Calculated properties

Q: What does PBE+D3(BJ) give for HfTiI8 (P2)?
A: The harmonic average of the effective mass of holes over crystal directions is 0.566 m_0.